| Crystal | System | Method | Remark | Result |
|---|---|---|---|---|
| amorphous oxide of In and Ga in the atomic ratio 1:2 | Ga atom (bonded to 4 O; 3.14 Å from the defect) at interstitial H (charge -1; as a hydroxyl; nearest metals Ga at 2.5 Å, Ga at 2.6 Å, In at 2.8 Å, In at 3.0 Å and In at 3.1 Å) | DFT (r2SCAN) | such values missed their lab check; a learned potential made the glass; metals trap two of the electrons, and in HSE06 such forms are almost never as stable as charge +1; includes a lasting rearrangement of the glass | gallium-71 quadrupolar coupling C_Q 13.6 MHz; electric-field-gradient (EFG) asymmetry η 0.43 |
| amorphous oxide of In and Ga in the atomic ratio 1:5 | Ga atom (bonded to 4 O; to 5 O without the defect; 2.19 Å from the defect) at an O vacancy with one H 3.0 Å away (charge -1; as H on metal; the missing O was bonded to 3 Ga; the metals nearest to the vacant site are Ga at 1.4 Å, Ga at 1.7 Å, Ga at 2.2 Å, Ga at 3.5 Å and Ga at 3.5 Å) | DFT (r2SCAN) | such values missed their lab check; a learned potential made the glass; metals trap two of the electrons, and in HSE06 such forms are almost never as stable as charge +1; includes a lasting rearrangement of the glass | gallium-71 quadrupolar coupling C_Q 16.4 MHz; electric-field-gradient (EFG) asymmetry η 0.74 |
| amorphous oxide of Ga and Zn in the atomic ratio 5:1 | Ga atom (bonded to 4 O at 1.79 to 1.89 Å) (the lower in coupling of 2 such), defect-free, quenched sample 3 | r2SCAN with semicore states | such values missed their lab check; a learned potential made the glass | gallium-71 quadrupolar coupling C_Q -27.6 MHz |
| amorphous Ga-Zn oxide (Ga:Zn = 2:1) | Ga atom (neighbours O at 1.82, 1.84 and 1.91 Å; H at 1.60 Å; nearest metal Ga at 2.68 Å; 1.6 Å from the defect) at an O vacancy with two H 3.4 and 5.8 Å away (charge +2; as one H on metal and a hydroxyl; the missing O was bonded to 2 Ga and 1 Zn; the metals nearest to the vacant site are Ga at 1.7 Å, Ga at 2.0 Å, Zn at 2.2 Å, Ga at 3.3 Å and Zn at 3.4 Å) | DFT (r2SCAN) | such values missed their lab check; a learned potential made the glass; includes a lasting rearrangement of the glass | gallium-71 quadrupolar coupling C_Q 20.7 MHz; electric-field-gradient (EFG) asymmetry η 0.59 |
| In-Ga-Zn oxide (amorphous, 1:4:1 metal atomic ratio) | Ga atom (bonded to 4 O at 1.85 to 1.88 Å), defect-free, quenched sample 6 | LAK on r2SCAN geometries | such values missed their lab check; a learned potential made the glass | gallium-71 quadrupolar coupling C_Q 16.3 MHz |